Simulation summary

| Crystal | Symmetry | System | Theory | Result |
|---|---|---|---|---|
| In3AgRh2 | P4/mmm, No. 123 | - | SOGGA11 | density of states within about 0.2 eV of the Fermi level 0.448 states/eV per atom |
| Hf3Se2 | I4/mmm | on the lattice of Hf3Te2 | rVV10 | density of states within about 0.2 eV of the Fermi level 0.384 states/eV per atom |
| ScCuPb | F-43m | on the lattice of ScAuPb | DFT-r2SCAN | density of states within about 0.2 eV of the Fermi level 0.165 states/eV per atom; mean Fermi velocity 3.787 10⁵ m/s |
| MoW2Ta3 | P3m1, No. 156 | - | DFT (LDA) | density of states within about 0.2 eV of the Fermi level 0.699 states/eV per atom |
| Co3VSi4 | R3, No. 146 | - | vdW-DF3-opt2 | density of states within about 0.2 eV of the Fermi level 0.906 states/eV per atom |
| PtRhMo2 | Pmmm, No. 47 | - | DFT (LDA) | density of states within about 0.2 eV of the Fermi level 0.744 states/eV per atom; mean Fermi velocity 4.283 10⁵ m/s |
| CoCu2Ba2O2Se2 | I4/mmm, No. 139 | - | PBEsol+SOC | density of states within about 0.2 eV of the Fermi level 0.555 states/eV per atom; largest spin moment on one atom 1.975 μB; largest orbital moment on one atom, in size 0.141 μB |
| CuAgSb2S4 | I-42m, No. 121 | - | mTASK | density of states within about 0.2 eV of the Fermi level 0.230 states/eV per atom |
| CaScAs | P4/nmm | - | WC | density of states within about 0.2 eV of the Fermi level 1.001 states/eV per atom |
| MoTiSi2C4 | P3m1, No. 156 | under 4 GPa | DFT-PBEsol | density of states within about 0.2 eV of the Fermi level 0.273 states/eV per atom |
| V2Ta3 | R-3m | on the lattice of V2Mo3 | DFT-HSE06 | density of states within about 0.2 eV of the Fermi level 0.907 states/eV per atom |
| ordered GaP0.5Sb0.5 | R3m, No. 160 | -1.2% uniaxial strain parallel to [0001] | DFT-r2SCAN | density of states within about 0.2 eV of the Fermi level 0.019 states/eV per atom; energy relative to the unstrained cell 1.471 meV/atom; uniaxial stress, positive in tension -1.608 GPa |